Calculated properties

We ran DFT-r2SCAN on RuSbO4 [P21/c] and found that its 4d orbital population per Ru atom (occupied states) is 6.2, its occupied Ru 4d band center relative to the valence band maximum is -2.58 eV, its 5s orbital population per Sb atom (occupied states) is 0.8, its occupied Sb 5s band center relative to the valence band maximum is -9.93 eV, its 5p orbital population per Sb atom (occupied states) is 1.1 and its occupied Sb 5p band center relative to the valence band maximum is -7.38 eV. When HgC4N3H5Cl2 [P21/m, #11] is calculated with r²SCAN+rVV10, the 1s orbital population per H atom (occupied states) is 0.6, the occupied H 1s band center relative to the valence band maximum is -6.59 eV, the 3p orbital population per Cl atom (occupied states) is 5.6 and the occupied Cl 3p band center relative to the valence band maximum is -2.02 eV. When Ba3NiRu2O9 [P-3m1, #164] is calculated with r²SCAN+U, the 2p orbital population per O atom (occupied states) is 5.1 and the occupied O 2p band center relative to the valence band maximum is -2.80 eV. We ran DFT-r2SCAN on Ca2LaNi9 [R-3m, #166] and found that its 5d orbital population per La atom (occupied states) is 2.6, its centre of gravity of the occupied La 5d states with respect to the Fermi energy is -2.95 eV, its 4f orbital population per La atom (occupied states) is 0.3, its centre of gravity of the occupied La 4f states with respect to the Fermi energy is -1.92 eV, its 3d orbital population per Ni atom (occupied states) is 8.9 and its centre of gravity of the occupied Ni 3d states with respect to the Fermi energy is -1.81 eV.